Simulation summary

Compound; Space group; Case; measured; Method; Remark; Conduction-band effective mass [m_0]
α-silicon nitride; -; ε_biax = -0.5% in the (0001) plane; Si3N4 (amorphous): electron mass 0.5 m_e (film, approximate value); DFT-PBE; -; 0.71
CdZnSSe; Pmm2; -; -; PBE+D3(BJ); -; 0.11
rutile stannic oxide; P4_2/mnm; at 8 gigapascals; SnO2 (rutile, P42/mnm) at ambient pressure: electron mass 0.24 m_e; PBE+D3(BJ); -; 0.20
MgCdSSe; R3m; -; -; GLLB-SC; -; 0.21
PbSi4C5; R3m; ε_biax = -1.2% in the (0001) plane; -; RPBE; -; 0.38
PbBiFeTiO6; Imm2; +3% (001) biaxial strain, out-of-plane dimension fixed; -; DFT-PBEsol; -; 1.72
ZrHf3O8; C222; -; -; WC; -; 0.64
YScInN3; I4mm; +1% biaxial strain in the (100) plane; -; rev-vdW-DF2; doubtful; 0.30
α-alane (AlH3); -; -2.4% (0001) biaxial strain, out-of-plane dimension fixed; -; DFT-PBE; -; 0.32
In2YAlN4; Pm; -; -; DFT-PBE; -; 0.14
LiHAs2O6; R32; -; -; PBE+D3(BJ); -; 0.22
In2Hf2O7; C2/m; at 5 GPa; -; DFT-PBE; -; 0.46
3R-tungsten disulphide; R3m; -3.6% (0001) biaxial strain, out-of-plane dimension fixed; -; MS2; -; 0.42
Te2P2O9; Cc; -; -; DFT-PBEsol; -; 2.32
Zn5S3SeTe; C222; -; -; vdW-DF-cx; -; 0.13
PbZrO3 (PZO); Pm-3m; at 5 gigapascals; -; LDA (VWN); -; 0.26